Calculated properties

DFT (LDA) predicts that a two-dimensional (2D) nanosheet of scandium(III) telluride (space group R-3m, no. 166) (2L) (remark: doubtful: the gap is so narrow that the bands may be crossed or inverted) has a calculated band gap E_g of 0.1 eV.
DFT-PBEsol predicts that HfSnGeSi3N8 (space group Pm) (remark: doubtful) has a m_h* (harmonic average over directions) of 1.353 mₑ.
PET-OMAD-S (machine-learned potential) predicts that the Li-Ag compound Li2Ag5 (space group C2/m, no. 12) has a min. optical phonon freq. at Γ (imag. as negative) of 65.29 cm-1.
r2SCAN+rVV10 predicts that the nickel monosilicide(100) surface (space group Pmmn, no. 59) (17.7 Å thick film) has a calculated band gap E_g of 0.0 eV. Experimentally, bulk NiSi (Pnma) has a band gap of 0 eV (metallic, no gap).
DFT-r2SCAN predicts that the neutral Cr vacancy in copper aluminum chromium sulfide CuAlCr4S8 (space group I-4m2, no. 119) (supercell of 28 atoms) has a net magnetic moment of the simulation cell (spin only) of 18 μ_B and a maximum spin magnetic moment on a single atom of 2.742 μ_B.
DFT (LDA) gives the (100) surface of Ga2AlSb3 (space group Imm2) (6.6 Å film) (remark: doubtful: it includes the strain energy of another functional's geometry) a surface energy of 0.7 J m⁻².
DFT (LDA) gives the (010) surface of SnSi2Ge3 (space group Imm2) (12.1 Å film, hydrogen-capped) (remark: doubtful: it includes the strain energy of another functional's geometry) a surface formation energy with respect to the bulk and H2 molecules of 0.093 J m⁻².
DFT (LDA) gives the indium gallium antimonide InGaSb2 (space group P3m1, no. 156) an average volume per atom of 31 Å³ per atom.
DFT-PBE gives a Ta-on-Ti substitution in half-Heusler TiPtSn (space group F-43m, no. 216) (1 out of 8) a calculated widest band gap in the vicinity of the Fermi level of 0.854 eV and a calculated electronic gap between occupied and empty levels of 0.000 eV.
MACE-MPA-0+D3(BJ) (machine-learned potential) predicts that alpha-ScHO2 (space group Pnma) has a ΔH_f of -2.8 eV per atom. As measured, ScHO2 (orthorhombic) has a formation enthalpy of -1093.3 kJ/mol (298 K).
DFT-PBEsol predicts that Zr2CN (space group P4/mmm, no. 123) has a ΔH_f of -1.5 eV per atom.
DFT-HSE06 gives the titanium disulfide(110) surface (space group I-42d, no. 122) (7.6 Å thick film) (remark: doubtful: the cells may differ in a second way, such as a distortion that only some of them made, so their differences needn't come from the stated change) an E_vac − E_CBM of 5.3 eV.
DFT (LDA) predicts that a Cl-on-O substitution in nitratine (sodium nitrate) (4.17% Cl-doped) has a net magnetic moment of the simulation cell (spin only) of 1 μ_B and a maximum spin magnetic moment on a single atom of 0.351 μ_B.
DFT-PBEsol gives a (001) film of WMo2Si6 (about 10 Å thick ({100} on the underlying tetragonal axes), with Nb for the outermost Mo) an electron work function of 4.8 eV.
DFT (LDA) gives the iron vanadium nitride Fe2VN3 (space group P3m1, no. 156) a N(E) within ~0.4 eV of E_F of 0.759 states/eV per atom and a maximum spin magnetic moment on a single atom of 0.008 μ_B.
PET-MAD-S 1.6 (machine-learned potential) predicts that zincblende gallium phosphide (space group F-43m, no. 216) has a highest Γ-point phonon frequency of the simulation cell of 356.4 cm-1.